Calculated properties

Calculations on orthorhombic Ba2AgF8 (Immm) (300 K) with r²SCAN yield a median phonon MFP for thermal transport of 5.3 nm, a median heat-carrier speed of 1.8 km s⁻¹ and a median relaxation time τ of the heat carriers of 2.8 ps. With r2SCAN+SOC, we obtain for n-type conduction in wolframite-type GaTaO4 a peak thermoelectric power factor per relaxation time at 300 K for a thermopower magnitude of 100 μV/K or more of 14 ×10¹⁰ W/(m K² s). With r²SCAN, we obtain for monoclinic YAl3O6 (C2/c) (600 K) a lattice contribution to the thermal conductivity of 4.5 W/m-K, an isotope-pure lattice thermal conductivity (LTC) of 4.5 W/m-K, a lattice thermal conductivity including grain-boundary scattering (100 nm grains) of 3.8 W/m-K, a lattice thermal diffusivity α_L of 1.3 mm²/s, an isochoric heat capacity per unit volume of 3.46 MJ/(m³ K) and an anharmonic linewidth/frequency (heat-capacity-weighted, %) of 3.3. With HSE06+SOC, we obtain for valence-band holes in tetragonal ordered CuIn0.5Al0.5S2 (I-4) a thermoelectric power (TEP) at 900 K with doping of 1e+18 per cubic centimetre of 788 μV K⁻¹, a thermoelectric power (TEP) at 900 K with doping of 1e+19 per cubic centimetre of 590 μV K⁻¹, a thermoelectric power (TEP) at 900 K with doping of 1e+20 per cubic centimetre of 392 μV K⁻¹ and a thermoelectric power (TEP) at 900 K with doping of 1e+21 per cubic centimetre of 200 μV K⁻¹.